Simulation summary

tetragonal ZnInN₂ (I4̄2d, tetragonal) by r2SCAN+rVV10 => crystal density 6.42 g/cm³, cohesive energy per atom 3.27 eV/atom, electronic DOS g(EF) 0.607 per eV per atom
orthorhombic RbCrVO₃F₃ (Pnma, orthorhombic) by r2SCAN+U => crystal density 3.88 g/cm³, formation energy with respect to competing phases 9 meV/atom
rhombohedral KNaScInO₄ (R3m, rhombohedral) by DFT-r2SCAN => crystal density 4.56 g/cm³, formation energy with respect to competing phases 13 meV/atom, cohesive energy per atom 4.92 eV/atom
CuNi3O4 (I4/mmm) by r2SCAN+U => crystal density 6.87 g/cm³, formation energy with respect to competing phases 66 meV/atom, electronic DOS g(EF) 0.30 per eV per atom
orthorhombic WMn₂B₄ (Immm, orthorhombic) by DFT-r2SCAN => crystal density 9.36 g/cm³, formation energy with respect to competing phases 38 meV/atom, cohesive energy per atom 5.97 eV/atom, electronic DOS g(EF) 0.30 per eV per atom
Co3Be13Al2 (I-4m2) by DFT-r2SCAN => crystal density 3.78 g/cm³, formation energy with respect to competing phases 6 meV/atom, cohesive energy per atom 4.19 eV/atom, electronic DOS g(EF) 0.20 per eV per atom
BaTc3N6 (P-62m) by DFT-r2SCAN => crystal density 6.15 g/cm³, cohesive energy per atom 5.29 eV/atom, electronic DOS g(EF) 0.245 per eV per atom
orthorhombic Hf₂Nb₉Tc (Pmma, orthorhombic) by DFT-r2SCAN => crystal density 9.80 g/cm³, formation energy with respect to competing phases 26 meV/atom, cohesive energy per atom 6.48 eV/atom, electronic DOS g(EF) 1.10 per eV per atom